{"formula": "oxygen interstitial in low-density a-InGaZnO4 with a density of 5.24 g cm⁻³", "xc": "DD-PBE0", "remark": "a learned potential made the glass; not checked against measurements; it may sooner change its charge at most sites; a lower hop is often missed", "standard deviation over sites of the lowest single-hop barrier (charge 0, the O-O bond passes to another pair of O) [eV]": 0.29}
{"formula": "antipolar o-ZrO2 (Pbca) with 6.25% of cation sites occupied by La and 6.25% by Nb", "case": "ε_xx = ε_yy = +2% referred to the polar phase's (001) plane, this phase's own lowest-energy orientation, one SQS realization, Zr28La2Nb2O64", "xc": "r2SCAN+rVV10", "effective coordination number (ECN) of O": 3.3, "mean bond length around O [angstrom]": 2.159}
{"formula": "4H-SiC", "case": "defect pair of a Sc-for-Si substitution and a Cl-for-C substitution, 4H polytype, charge -1, spin 1/2, on the hexagonal site of C and the quasi-cubic site of Si, about C1 symmetry, nucleus: Si with 3 C at 1.83 to 1.84 Å, 1 Cl at 2.38 Å and 3 Si at 2.63 to 2.64 Å, with the most spin", "xc": "HSE06", "remark": "the isotropic part lacks core polarization", "smallest-magnitude principal value of the ²⁹Si hyperfine tensor [MHz]": -56.7, "²⁹Si principal hyperfine coupling constant (intermediate in magnitude) [MHz]": -56.8, "largest-magnitude principal value of the ²⁹Si hyperfine tensor [MHz]": -190}
{"formula": "OH adsorbate on Mo(321) precovered with acetylacetonate (acac) at an areal density of 1.8 nm⁻²", "case": "1.67 nm² cell, acac: acetylacetonate", "xc": "optB88-vdW//rev-vdW-DF2", "remark": "the same calculation in rev-vdW-DF2 missed its lab check on clean surfaces; the layer has a lower arrangement that the search missed", "E_f (vs. H2O(g), H2(g)) [eV]": -1.85}
{"formula": "HfSiO4", "sg": "I41/amd", "case": "Ti on Hf's site next to a vacancy of Si, charge -1, spin 1/2, about C2v symmetry, nucleus: Si with 4 O at 1.62 to 1.64 Å, 4.28 Å from the atom with the most spin, mean of 2 alike", "xc": "PBEsol on HSE06 geometries", "remark": "the isotropic part lacks core polarization", "isotropic HFCC of ²⁹Si [MHz]": 0.74, "axial component b of the ²⁹Si hyperfine tensor (A∥ = a + 2b) [MHz]": -0.13}
{"formula": "(Be, Zr) co-doped layered hexagonal AlN with 12.5% Be and 12.5% Zr on the cation sites, layers held flat", "case": "zero stress, one Al36Be6Zr6N48 special quasirandom structure (SQS)", "xc": "LDA", "remark": "not checked against measurements", "E − E_wz [meV per formula unit]": 137.7}
{"formula": "reaction AlH3(N(CH3)3)* → AlH2(N(CH3)3)* + H* on Al-terminated RuAl(100) precovered with 13.0 F per nm²", "case": "surface cell area 1.07 nm²", "xc": "rev-vdW-DF2", "remark": "this method missed its lab check on clean surfaces' barriers; the layer rearranges into a higher form than its reference, and a lower one may exist; an adsorbed state may be short-lived; the surface itself rearranges; no saddle, as the path falls straight to the products; the top lies below the separated reactants or products", "ΔE_max of the proposed path vs. adsorbed reactant [eV]": -0.05}
{"formula": "the aqueous cleavage of the Si-N bond of Si(NH2)(OH)2-NH2 (a cluster model of silicon nitride) by F⁻ with NH4⁺", "case": "3 further explicit waters, etchant at 1 mol/L, its parts already together, an alternative to the lowest path found, associative path", "xc": "ωB97M-V/SMD//B3LYP-D4", "remark": "this method missed its lab check; ωB97M-V's Si-N barriers are far below those from measured etch rates", "activation free energy at 25 °C (largest rise from the reactants or any earlier minimum) [kJ mol⁻¹]": 49.6}
{"formula": "beta-Si3N4", "case": "Pt interstitial, uncharged defects at 1E20/cm3, mean over crystal directions", "xc": "HSE06 (partly with r2SCAN force constants) + T-matrix and Boltzmann transport", "remark": "the same calculation in r2SCAN missed its lab check; may not be converged in the phonon mesh; the change in the bonds probably reaches beyond the atoms calculated; this method makes the pure crystal's conductivity far too high", "lattice contribution to thermal conductivity at 300 K including boundary scattering with L_b = 20 nm [W m-1 K-1]": 21.0, "lattice contribution to thermal conductivity at 300 K including boundary scattering with L_b = 100 nm [W m-1 K-1]": 46.7, "lattice contribution to thermal conductivity at 300 K including boundary scattering with L_b = 1000 nm [W m-1 K-1]": 81.0}
{"formula": "ZrC", "sg": "Fm-3m", "case": "Pt migration by the vacancy mechanism, on Zr's site, paired with a vacancy of Zr, rich limits set by the pure elements or spontaneous vacancies, ignoring other compounds", "xc": "optB86b-vdW on r2SCAN geometries", "remark": "the same calculation in r2SCAN missed its lab check; a lower path may be missing; diffusion in real samples may be far faster", "E_a for diffusion, equilibrium c_v, Zr-rich [eV]": 10.60, "E_a for diffusion, equilibrium c_v, C-rich [eV]": 9.42}
{"formula": "In-Zn-O in the amorphous phase (In:Zn at. ratio 2:1)", "case": "O vacancy with one H 3.3 Å away (charge 0; as H on metal; the missing O was bonded to 1 In and 2 Zn; the metals nearest to the vacant site are In at 2.0 Å, In at 2.0 Å, In at 2.6 Å, In at 2.7 Å and In at 3.8 Å)", "xc": "LAK on r2SCAN geometries", "remark": "not checked against measurements; a learned potential made the glass; it may ionize in a larger cell; this form is never the stable one in HSE06", "second-moment width √M_2 of the full In, Ga and H ESR hyperfine envelope [mT]": 225.5, "overall ESR hyperfine broadening from In, Ga and H nuclei (standard deviation σ, single dominant nucleus excluded) [mT]": 135.9, "normalized participation ratio of the spin density (~170-atom cell)": 0.064}
{"formula": "HF2⁻-mediated Si–O bond scission in the SiO2 model cluster SiF3-OSiH3 in water", "case": "+1 explicit H2O, [etchant] = 1 M, associative route", "xc": "r2SCAN-D4/SMD//B3LYP-D4", "remark": "this method missed its lab check; with so few waters the separated reactants lie too high, so the etchant seems too reactive", "relative Gibbs energy of intermediate 1 (adduct, 25 °C, separated reactants = 0) [kJ mol⁻¹]": -24.6, "ΔG of TS2 vs. separated reactants (Si–O formation, 25 °C) [kJ mol⁻¹]": -2.4, "second-intermediate free energy referenced to the free reactants (adduct, 25 °C) [kJ mol⁻¹]": -13.7, "free-energy change from the separated reactants to the third transition state at 25 °C (breaking of the Si-O bond and transfer of 2 H) [kJ mol⁻¹]": 1.7, "Gibbs free energy of the product complex relative to the separated reactants at 25 °C [kJ mol⁻¹]": -35.9}
{"formula": "bare a-HfO2", "case": "etch step NF3(g) → 2 F (each on 1 Hf) + NF (on 1 O), with the surface's Hf-O parted (NF3 breaking its N-F bond), 1.19 nm² surface cell", "xc": "transition-state theory on HSE06-D3(BJ)//r2SCAN+rVV10", "remark": "not checked against measurements; one patch of a glass that a learned potential made", "log10 of the gas-surface reaction rate per open site in s⁻¹ at 1 Torr and 25 °C, gas phase as the initial state": 2.6, "log10 of the gas-surface reaction rate per open site in s⁻¹ at 1 Torr and 250 °C, gas phase as the initial state": 2.2, "log10 of the gas-surface reaction rate per open site in s⁻¹ at 1 Torr and 600 °C, gas phase as the initial state": 2.1, "log10 of the unimolecular rate constant in s⁻¹ at 25 °C, adsorbed state to transition state": 6.8, "log10 of the unimolecular rate constant in s⁻¹ at 250 °C, adsorbed state to transition state": 9.3, "log10 of the unimolecular rate constant in s⁻¹ at 600 °C, adsorbed state to transition state": 10.6}
{"formula": "amorphous Ga-Zn oxide (Ga:Zn = 5:1)", "case": "Ga atom (bonded to 4 O; 2.66 Å from the defect) (the higher in coupling of 2 such) at an O vacancy with two H 2.7 and 4.2 Å away (charge +2; as one H on metal and a hydroxyl; the missing O was bonded to 3 Ga; the metals nearest to the vacant site are Ga at 2.0 Å, Ga at 2.1 Å, Ga at 2.4 Å, Ga at 2.8 Å and Ga at 3.4 Å)", "xc": "LAK on r2SCAN geometries", "remark": "such values missed their lab check; a learned potential made the glass", "⁷¹Ga quadrupole coupling constant (C_Q) [MHz]": 34.2}
{"formula": "gas-phase conversion of SiHI2OCH3 to SiI2(OCH3)2 via protonolysis by CH3OH with release of H2", "xc": "ωB97M-V//ωB97X-D3(BJ)", "remark": "this method missed its lab check on activation energies", "enthalpy of activation at 298 K (singlet pathway, from separated reactants) [kJ mol⁻¹]": 106.7}
{"formula": "clean (0001) surface of ruthenium", "case": "band of the C-C stretch of CH bonded to two C and Ru (the 3rd highest in wavenumber of 4 such; one mode per cell) at the reacting site after the step RuCp2 → C10H9Ru* + H* (RuCp2 dissociates at a C-H bond of a ring), cell area 1.0 nm²", "xc": "r2SCAN+rVV10", "remark": "not checked against measurements; the product may have lower forms", "absolute IR intensity A per cell (E-field perpendicular to the surface) [km/mol]": 3.9}
{"formula": "non-crystalline SiO2 carrying 4.1 OH per nm² of surface", "case": "surface O atom (bonded to Si, and to Mo of the adsorbate; 0.5 Å below the adsorbate-free surface's top heavy atom; one of 2 alike) beside the adsorbed product of the step O-H* + (O)2MoCl3* → (O)3MoCl2* + HCl (earlier: MoCl5 binds at O-H and loses Cl as HCl, then the grafted group loses Cl as HCl to another O-H), adsorbate coverage of 0.69 per nm²", "xc": "r2SCAN on r2SCAN+rVV10 geometries", "remark": "one small patch, and a learned potential made the glass; the surface is metastable, as it has a lower form; the product may have lower forms", "ground-state Bader charge of O [e]": -1.23, "Bader atomic charge q(O) in the core-hole final state, hole charge counted [e]": -0.76, "peak-to-peak variation of the initial-state oxygen 1s shift among like atoms [eV]": 0.47}
{"formula": "NH3 adsorbate on Rh(211) with an existing adlayer of 1.7 C5H4Me per nm²", "case": "surface cell area 1.78 nm²", "xc": "r2SCAN+rVV10//rev-vdW-DF2", "remark": "the same calculation in rev-vdW-DF2 missed its lab check on clean surfaces; the layer has a lower arrangement that the search missed; the slab's lower magnetic state isn't used; the clean surface's cell may differ in width", "shift in adsorption energy vs. the clean surface (positive if weaker) [eV]": 0.24}
{"formula": "amorphous SiO2/amorphous InGaZnO4 heterostructure", "case": "In atom (bonded to 4 O at 2.08 to 2.14 Å and 1 Cl at 2.57 Å; bonded to the added Cl; 0.6 Å into the amorphous InGaZnO4 from the interface) at an O vacancy with added Cl (charge +1; 1.5 Å into the amorphous InGaZnO4 from the interface) in a stack", "xc": "r2SCAN ΔSCF on HSE06 geometries", "remark": "atoms' shifts narrowly missed their lab check; one small model of the interface; a final state kept from drawing electrons into an empty level", "In 3d core-level shift relative to the same atom in the defect-free structure [eV]": 0.84}
{"formula": "a-MgAl2O4", "case": "reaction Mg-O + HF → Mg-F + H-O of one molecule with one Mg-O bond, single 2.01 Å bond chosen for low E_TS, 5 O around the attacked Mg, 2 Al and 1 Mg around the leaving O, whose other bonds make 98° and 151° with this one", "xc": "r2SCAN on r2SCAN+rVV10 geometries", "remark": "the same calculation in r2SCAN+rVV10 missed its lab check on reaction energies; a learned potential made the glass; other bonds change too; the search is unsure in glasses with a metal; the attacked bond doesn't fully break", "ΔE_r with respect to the isolated gas molecule and the empty glass host (exothermic if < 0) [eV]": -0.88}
{"formula": "cubic CdTe", "sg": "F-43m", "case": "under uniaxial compression along [110], all other stress components relaxed", "xc": "PBEsol", "remark": "not checked against measurements; in r2SCAN an instability sets in before the peak", "ideal compressive strength (first maximum of the true stress) [GPa]": 11.3, "engineering compression strain ε_peak corresponding to the peak stress [%]": 21}
{"formula": "2H-MoSe2", "sg": "P63/mmc", "case": "Ir-for-Mo substitution", "xc": "DD-RSH-CAM", "remark": "spin-orbit coupling matters here, and is left out; less sure for a partly filled d or f shell; a lower state may be missing", "transition level ε(+/0) measured from the VBM [eV]": 0.50, "transition level ε(+/0) measured down from the CBM [eV]": 0.88, "transition level ε(0/−) measured from the VBM [eV]": 1.12, "transition level ε(0/−) measured down from the CBM [eV]": 0.26}
{"formula": "clean (010) face of orthorhombic NiSi (Pnma, shortest axis b)", "case": "surface Si atom (bonded to 4 Ni and Si, and to C of the adsorbate; level with the adsorbate-free surface's top heavy atom; one of 2 alike) beside intact adsorbed pyrrole, adsorbate coverage of 0.89 per nm²", "xc": "PBEsol ΔSCF on r2SCAN+rVV10 geometries", "remark": "its lab check passed, but had no case like this; the thin slab distorts; the surface is metastable, as it has a lower form", "binding energy of the Si 2p3/2 photoemission line (zero at the Fermi level, calibrated using one measured line) [eV]": 99.46, "XPS chemical shift of Si 2p3/2 from the substrate component [eV]": -0.30}
{"formula": "gaseous Ir(CO)3(NO)", "case": "name: tricarbonyl(nitrosyl)iridium", "xc": "G0W0@ωB97X-D3(BJ)//ωB97X-D3(BJ)", "remark": "not checked against measurements", "BE of occupied level 7 (levels counted from the highest, degeneracies grouped) [eV]": 19.4, "BE of occupied level 8 (levels counted from the highest, degeneracies grouped) [eV]": 19.7, "BE of occupied level 9 (levels counted from the highest, degeneracies grouped) [eV]": 22.8, "BE of occupied level 10 (levels counted from the highest, degeneracies grouped) [eV]": 35.3, "BE of occupied level 11 (levels counted from the highest, degeneracies grouped) [eV]": 36.3}
{"formula": "amorphous mixed oxide of indium, gallium and zinc in the atomic proportions 2:1:3", "case": "Zn atom (bonded to 4 O; 3.11 Å from the defect) at interstitial H (charge -1; as H on metal; nearest metals Zn at 1.7 Å, Zn at 1.9 Å, Zn at 2.5 Å, Zn at 2.8 Å and Zn at 3.1 Å)", "xc": "r2SCAN", "remark": "such values missed their lab check; a learned potential made the glass; usually not the lowest form at this charge; includes a lasting rearrangement of the glass", "⁶⁷Zn quadrupole coupling constant (C_Q) [MHz]": -19.7, "η (EFG)": 0.35}
{"formula": "Ga3-coordinated O that takes the place of an N dangling-bond atom near the interface of Si3N4 deposited on polar-face GaN", "case": "interface 2 (Si3N4 on N-polar GaN(000-1)), 1.0 Å into the GaN", "xc": "r2SCAN", "remark": "one site in one model; not checked against measurements", "passivation energy with atoms taken from or released to O2 and N2 molecules, E_F at mid-gap of GaN (negative exothermic) [eV]": -3.96}
{"formula": "trigonal W2C", "sg": "P-31m", "case": "Cd impurity, chemical potentials bounded by the elemental phases or spontaneous vacancy formation, competing compounds not considered", "xc": "RPBE on r2SCAN geometries", "remark": "not checked against measurements", "equilibrium interstitial diffusion activation energy Q in the W-rich limit, measured from its lowest-energy site [eV]": 5.83, "equilibrium interstitial diffusion activation energy Q in the C-rich limit, measured from its lowest-energy site [eV]": 5.88}
{"formula": "aqueous cleavage of the Si-O bond of Si-OH at a corner of the cage Si4O6, whose other corners bear H (a cluster model of SiO2) by HF", "case": "1 M etchant, 3 more waters treated explicitly, associative channel", "xc": "B3LYP-D4/C-PCM", "remark": "this method missed its lab check", "Gibbs free energy increase at 25 °C between the two points that define the ωB97M-V barrier [kJ mol⁻¹]": 36.5}
{"formula": "α-AlF3(01-12) at its fivefold site", "case": "ligand transfer F* + SiHCl(CH3)2 → H* + SiFCl(CH3)2, which hands H to a top Al atom (originally bonded to 5 F), 1.92 nm² cell", "xc": "transition-state theory on RPBE//r2SCAN+rVV10", "remark": "r2SCAN+rVV10 missed its lab check on barriers; a lower path may exist", "log10 of the gas-surface reaction rate per open site in s⁻¹ at 1 Torr and 150 °C, gas phase as the initial state": -28.3, "log10 of the gas-surface reaction rate per open site in s⁻¹ at 1 Torr and 250 °C, gas phase as the initial state": -23.0, "log10 of the gas-surface reaction rate per open site in s⁻¹ at 1 Torr and 350 °C, gas phase as the initial state": -19.3}
{"formula": "HCOO* on Ir(111) bearing 2.5 pre-adsorbed N,N′-dimethylacetamidinate (Me-amd) ligands per nm²", "case": "1.61 nm² cell, Me-amd: N,N'-dimethylacetamidinate", "xc": "r2SCAN+rVV10//rev-vdW-DF2", "remark": "the same calculation in rev-vdW-DF2 missed its lab check on clean surfaces; the clean surface's cell may differ in width", "shift in adsorption energy vs. the clean surface (positive if weaker) [eV]": 0.02}
{"formula": "thermal ALD of Ni2Al3 on its own Al-terminated (10-11) face with [NiCl2(tmeda)] in the first half-cycle and AlH(CH3)2 in the second", "case": "doses: 10 Pa for 2 s then 100 Pa for 10 s, with 5 s purges, tmeda: tetramethylethylenediamine", "xc": "a mean-field microkinetic model on rev-vdW-DF2 (worse than guessing on published processes)", "remark": "this model missed its lab check; the precursor already loosens a ligand as it lands; the model has no sink for the precursor's carbon, so any that stays limits growth; no growth of Ni2Al3, with solid C favoured; that may be false, as this functional puts deposition too far uphill; the co-reactant alone keeps depositing its own metal; not yet steady", "net Al deposition per ALD cycle at 100 °C [atoms/nm²]": 0.23, "net Ni deposition per ALD cycle at 100 °C [atoms/nm²]": 0.0071}
{"formula": "hexagonal V2AlC", "sg": "P63/mmc", "case": "MAX-phase structure under uniaxial tensile stress along [2-1-10], lateral and shear stresses relaxed to zero", "xc": "r2SCAN", "remark": "not checked against measurements; run without spin, though a magnetic state lies lower at the highest stress; in r2SCAN an instability sets in before the peak", "engineering tensile strain at peak stress [%]": 22.5}